Calculated properties

According to DFT-HSE06, CH3ON5 [Cc] has a calculated VBM–CBM gap of 4.49 eV.

At the DFT-r2SCAN level, Mg2Ag3Ga3 [No. 47] shows a bulk modulus K of 75 GPa.

At the DFT-r2SCAN level, Sc5CN4 [No. 87] (remark: 100% if the elements aren't told apart) shows an area fraction of the dominant facet family in the Wulff shape of 68 %.

At the DFT-r2SCAN level, the (1 3 1) Fe3Al2Si4 surface [No. 63] (treated as non-magnetic) shows a work function φ of 4.40 eV.

According to B3LYP, Zn15Be16GeSe32 [No. 82] (treated as non-magnetic) has a calculated VBM–CBM gap of 2.58 eV.

According to DFT-PBEsol, the (1 3 1) Mg3RhSn surface [No. 63] has a surface energy of 1.03 J m⁻².

At the r2SCAN+rVV10 level, ilmenite NaBiO3 [No. 148] shows a magnetic moment per atom of 0.00 μ_B/atom.

According to r2SCAN+U, orthorhombic perovskite CaVO3 has a bulk modulus K of 185 GPa.